Calculated properties

tetragonal Ba₂LiAg₃Sn₄ in #115 / PET-OMat-S (machine-learned potential) / atomic volume: 27.6 Å^3/atom
tetragonal Fe₇Al in #139 / LDA / atomic volume: 10.6 Å^3/atom